BiSb3Se4Te2, free-standing 2D crystal / HSE06@PBE / electron affinity: 4.43 eV